Q: What does PET-OMat-S (machine-learned potential) give for monoclinic Pd$_4$SiGe$_3$ (#6)?
A: The lowest optical phonon at the zone centre (negative if imaginary) is 83.72 cm⁻¹.

Q: What does PBE give for rhombohedral Ni$_2$Al$_5$ (#166) (+0.8% (0001) biaxial strain)?
A: The density of states within about 0.2 eV of the Fermi level is 0.380 states/eV per atom.

Task: estimate the HSEsol result for hexagonal BaAgAs (#194).
Answer: computed band gap 0.52 eV

Task: estimate the HSE06 result for a 2D form of tungsten(IV) selenide (WSe$_2$) (+1% in-plane biaxial strain).
Answer: ionization energy 5.50 eV

Q: What does LDA give for trigonal Pb$_2$ZnSeTe$_2$ (#164)?
A: The computed band gap is 0.00 eV.

Q: What does r2SCAN+rVV10 give for tetragonal Pb$_2$SeS (#123)?
A: The volume is 27.5 Å³/atom.

Q: What does PBE give for rhombohedral ScYAlInO$_6$ (#146)?
A: The formation energy is -2.79 eV/atom.

Q: What does LDA give for tetragonal CoNiCu$_2$ (#99)?
A: The formation energy is 0.04 eV/atom.